{"formula": "Ti₆GaN", "sg": "R3̄", "xc": "PBEsol", "lowest optical phonon at the zone centre (negative if imaginary) [cm⁻¹]": 102.3, "resistivity from phonons at 300 K (in the basal plane) [μΩ cm]": 114.5, "resistivity from phonons at 300 K (along c) [μΩ cm]": 74.50, "electron-phonon coupling constant λ": 0.512, "electrons' mean free path at 300 K [nm]": 1.734}
{"formula": "MoTlOCl₄", "sg": "C2", "xc": "optPBE-vdW", "volume [Å³/atom]": 25}
{"formula": "MgZn₅Se₄Te₂", "sg": "P31m", "xc": "r2SCAN+D3(BJ)", "hole mass (harmonic mean over directions) [m_e]": 0.329}
{"formula": "InAuSb₂", "sg": "P3m1", "xc": "PET-OMAD-S (machine-learned potential)", "elastic constant C11 [GPa]": 43.59, "elastic constant C12 [GPa]": 47.29, "elastic constant C13 [GPa]": 51.09, "elastic constant C33 [GPa]": 83.62, "elastic constant C44 [GPa]": 6.48}
{"formula": "HfTaWMo", "sg": "Pmmm", "xc": "HSE06", "remark": "without LO-TO splitting", "highest zone-center phonon [cm-1]": 205}
{"formula": "Y₃PdCu₂", "sg": "P4/mmm", "xc": "optB88-vdW", "formation energy [eV/atom]": -0.5}
{"formula": "LiBeBi", "sg": "P63mc", "xc": "r²SCAN", "formation energy [eV/atom]": -0.1}
{"formula": "MgZn2O3", "sg": "I4/mmm", "case": "at 3 GPa", "xc": "PBEsol", "lowest optical phonon at the zone centre (negative if imaginary) [cm⁻¹]": 125.6, "mean lattice thermal conductivity at 300 K [W/(m K)]": 15.09, "lattice thermal conductivity across the c axis at 300 K [W/(m K)]": 16.38, "mean lattice thermal conductivity at 300 K with a single isotope of each element [W/(m K)]": 15.33}